With r²SCAN, we obtain for red copper oxide in Fd-3m a strongest IR peak position of 691 cm^-1, an integrated intensity of the strongest infrared absorption band of 173 km/mol, a total IR intensity of 175 km/mol and an ωLO,max of 699 cm^-1.

With r²SCAN+rVV10 and r²SCAN, we obtain for NSe2 in P1 a strongest IR peak position of 122 cm^-1, an integrated intensity of the strongest infrared absorption band of 2.42 km/mol, a total IR intensity of 9.85 km/mol and an ωLO,max of 2392 cm^-1.